First-principles data

compound	symmetry	system	functional	net magnetic moment μ [μ_B/atom]
Li2MnTeO6	R3	spins 120° spiral	PBEsol	0.00